First-principles data

With revPBE, we obtain for FeCoB2 in Pmn21 an average volume per atom of 8.0 Å^3/atom.
Calculations on Al7PAs6 in R3m with SevenNet-0 (machine-learned potential) yield a Voigt–Reuss–Hill shear modulus of 35.62 GPa, a Young's modulus (Voigt–Reuss–Hill average) of 91.78 GPa, an elastic stiffness c11 of 126.2 GPa, an elastic stiffness c12 of 49.33 GPa, an elastic stiffness c13 of 42.88 GPa and an elastic stiffness c33 of 128.3 GPa.
With DFT-r2SCAN, we obtain for MnRuPt3Ni3 in P4mm a computed bandgap energy of 0.00 eV.
With MACE-MPA-0 (machine-learned potential), we obtain for ordered Mg0.5Zn0.5SnO3 in R3 a Voigt–Reuss–Hill shear modulus of 78.29 GPa, a Young's modulus (Voigt–Reuss–Hill average) of 203.1 GPa, an elastic stiffness c11 of 286.5 GPa, an elastic stiffness c12 of 125.4 GPa, an elastic stiffness c13 of 107.7 GPa and an elastic stiffness c33 of 251.6 GPa.
With WC, we obtain for cubic LaAlO3 in Pm-3m (-1.5% uniaxial strain along [110]) (remark: doubtful) an orientationally averaged effective hole mass (harmonic average) of 0.904 m_e.
Calculations on CoLuTeSe in P3m1 with PET-OMat-S (machine-learned potential) (remark: doubtful: it relaxed to a cell whose proportions differ from the given one's by over 8%; without LO-TO splitting) yield a highest phonon wavenumber at q = 0 (without LO–TO splitting) of 178 1/cm.
With HSE06@PBE, we obtain for Hf2BaO5 in C2/m (+2.25% uniaxial strain parallel to [010]) a computed bandgap energy of 5.00 eV.
Calculations on Bi2Sn2Ni3 in C2/m (-0.75% biaxial strain parallel to (001)) with DFT-PBEsol yield a density of electronic states g(E) within roughly 0.2 eV on either side of the Fermi level of 0.457 states/eV per atom, an E(ε) − E(0) of 1.001 meV/atom and an average in-plane normal stress (+ tensile, − compressive) of -1.097 GPa.
With PET-MAD-S 1.6 (machine-learned potential), we obtain for WSbBr in P-6m2 (remark: doubtful: it includes the strain energy of another functional's geometry) a formation energy from the elements of 0.32 eV atom⁻¹.
Calculations on NiCu2 in I4/mmm with WC (remark: doubtful) yield a density of electronic states g(E) within roughly 0.2 eV on either side of the Fermi level of 0.682 states/eV per atom.
Calculations on SnWO5 in Pmma (-0.8% biaxial strain in the (001) plane) with rev-vdW-DF2 (remark: doubtful) yield an E(ε) − E(0) of 1.173 meV/atom.
With DFT-r2SCAN, we obtain for alpha-Ti in P63/mmc (remark: doubtful) a Fermi-surface average of v_F of 3.184 10⁵ m/s.